Simulation summary

[DFT-r2SCAN] Ag8In8NTe15 (C2, No. 5): ρ = 5.95 g/cm^3, ΔE vs. competing phases = 76 meV/atom, cohesion energy = 2.81 eV/atom, electronic DOS g(EF) = 0.30 per eV per atom
[DFT-r2SCAN] intermetallic Ba2CuZn (P6_3/mmc, No. 194): computed E_gap = 0.00 eV
[DFT-r2SCAN] Y12Ni6Sn (Im-3): ρ = 5.54 g/cm^3, ΔE vs. competing phases = -7 meV/atom, cohesion energy = 4.62 eV/atom, electronic DOS g(EF) = 0.86 per eV per atom
[DFT-r2SCAN] ScHf3N (scandium hafnium nitride) (Pm-3m, No. 221), (211) facet: surface energy σ = 1.90 J m⁻²
[DFT-HSE06] TlSrCl3 (Pnma): computed E_gap = 5.22 eV
[HSE06 with spin-orbit coupling] intermetallic MgSnBi2 (I-42d, No. 122): HSE06 band gap reduction due to spin-orbit coupling = 0.00 eV
[r2SCAN+rVV10] Th2Al (I4/mcm), (310) surface: surface energy σ = 1.55 J m⁻²
[DFT-r2SCAN] Pm16TeSe7O48 (P-1, No. 2) (remark: 4f levels left out): computed E_gap = 3.49 eV
[DFT-r2SCAN] CoNi3Si4 (cobalt nickel silicide) (P2_1/m, No. 11), (001) facet, nonmagnetic calculation: workfunction = 4.59 eV
[DFT-r2SCAN] Zr2W3Si4 (Pnma), (100) surface: workfunction = 3.82 eV
[DFT-HSE06] YBi15Nb16O64 (yttrium bismuth niobium oxide) (P1, No. 1): computed fundamental gap including spin–orbit effects = 3.70 eV
[DFT-r2SCAN] intermetallic V6MnGa (Pm-3, No. 200): ρ = 6.78 g/cm^3, ΔE vs. competing phases = 27 meV/atom, cohesion energy = 4.43 eV/atom, electronic DOS g(EF) = 0.55 per eV per atom
[r2SCAN+rVV10] Cu2GaAlSe4 (I-4), (100) surface: surface energy σ = 0.96 J m⁻²
[DFT-r2SCAN] CuZn2AlS4 (copper zinc aluminum sulfide) (I-42m, No. 121): clamped-ion permittivity ε∞ computed with the r2SCAN functional = 5.65
[DFT-r2SCAN] (001)-oriented intermetallic Cu3Ga surface (Pmmn, No. 59): surface energy σ = 1.20 J m⁻²
[r2SCAN+rVV10] Bi3AsSe3 (P2_1/m, No. 11): V/N = 29.7 A^3/atom